{"formula": "H2SiCO", "sg": "I212121", "xc": "r2SCAN+rVV10", "density [g/cm³]": 2.03, "energy above competing phases [meV/atom]": 50, "cohesive energy [eV/atom]": 5.07}
{"formula": "Mg3Tl2Te4", "sg": "P-3m1", "xc": "r2SCAN+rVV10", "bulk modulus [GPa]": 32}
{"formula": "RbZr2O2N", "sg": "P63/mmc", "case": "(0001) surface", "xc": "r²SCAN", "work function [eV]": 2.59}
{"formula": "(2 1 0) Zn2SiS4 surface", "sg": "Pnma", "xc": "r2SCAN+rVV10", "surface energy [J/m²]": 0.56}
{"formula": "ZnGd3O", "sg": "Pm-3m", "xc": "r2SCAN+rVV10", "volume [Å³ per atom]": 21.5}
{"formula": "MnFe4Si3", "sg": "Cmcm", "xc": "r²SCAN", "calculated band gap [eV]": 0.00}
{"formula": "Sn2GeO6", "sg": "P2_1/c", "xc": "HSE", "calculated least direct gap [eV]": 2.90, "calculated band gap with spin-orbit coupling [eV]": 2.91}
{"formula": "(0 0 1) Ti8ON4 surface", "sg": "P-4m2", "xc": "r²SCAN", "surface energy [J/m²]": 1.77}